Calculated properties

Formula, Theory, Remark, Reaction energy (each species adsorbed separately) [eV]
CCHCHC(a) → CHCHC(a) + C(a) on the rhodium (100) surface, RPBE//rev-vdW-DF2, not checked against measurements, 0.13